DFT results

Formula & Symmetry & Case & Method & Remark & Result \\
\hline
Ni2Cu3Al3 & P-62m, hexagonal & - & HSEsol & - & density of states within about 0.2 eV of the Fermi level 0.223 states/eV per atom \\
SrAg4In8 & C2/m, monoclinic & neutral hydrogen in an interstitial position, 26-atom simulation cell & r²SCAN & - & largest shift of a host atom 0.163 Å \\
ordered SnS0.5Se1.5 & Pmn21, orthorhombic & - & HSE06+D3 & - & calculated smallest direct gap 1.482 eV \\
(001)-oriented MoAl surface & Fd-3m, cubic & slab thickness = 9.3 Å & r2SCAN+SOC & doubtful: it includes the strain energy of another functional's geometry & surface energy 2.4 J/m² \\
(110)-oriented Zr4CoAg surface & P4/mmm, tetragonal & slab thickness = 6.8 Å & HSE12s & doubtful: it includes the strain energy of another functional's geometry & surface energy 1.9 J/m² \\
Ti5In2Bi & I4/mmm, tetragonal & silver on the indium site, site fraction 1/8 & GGA-PBEsol & - & substitution energy 0.5 eV \\
VSnSe4 & P2/m, monoclinic & - & BEEF-vdW & doubtful: the cell and its end members may not have kept one structure & energy of mixing from SnSe2 and VSe2 in the P-3m1 structure 71.89 meV/atom \\
(101)-oriented Ta2Sn surface & I4/mmm, tetragonal & slab thickness = 9.8 Å & r²SCAN & - & surface energy 2.5 J/m² \\
Zr2B & C2/m, monoclinic & - & HSE & - & density of states within about 0.4 eV of the Fermi level 0.497 states/eV per atom; shear modulus (Hill average) 85.19 GPa; Young's modulus (Hill average) 210.6 GPa; Poisson's ratio (Hill average) 0.236; longitudinal speed of sound in a polycrystal 6.236 km/s; transverse speed of sound in a polycrystal 3.666 km/s \\
(100)-oriented Y2Te3 surface & Fddd, orthorhombic & slab thickness = 8.6 Å & HSE & - & calculated band gap 1.6 eV \\
MnFe4 & P-1 & - & GGA-PBEsol & - & lattice constant a 2.396 Å; lattice constant b 3.944 Å; lattice constant c 6.079 Å; density 8.587 g/cm³; mean distance to the nearest neighbour 2.396 Å; mean distance from Fe to its 8 nearest neighbours 2.410 Å \\
(100)-oriented Ag5Se2S surface & Imm2, orthorhombic & slab thickness = 8.8 Å & GGA-PBEsol & - & mean distance to the nearest neighbour 2.498 Å; distance between the film's outermost nuclei 7.540 Å; shortest distance between two atoms 2.438 Å \\
(010)-oriented Ag2AsS3 surface & Imm2, orthorhombic & slab thickness = 11.4 Å & r²SCAN & - & work function 5.7 eV \\
WCo5PtAl & Amm2, orthorhombic & - & r²SCAN & - & volume 12 Å³ per atom \\
(10-10)-oriented ReB2-type RuB2 surface & - & slab thickness = 7.5 Å & r²SCAN & doubtful & density of states within about 0.2 eV of the Fermi level 0.274 states/eV per atom \\
Ta2PdS6 & C2/m, monoclinic & - & r2SCAN+rVV10 & - & density of states within about 0.4 eV of the Fermi level 0.100 states/eV per atom \\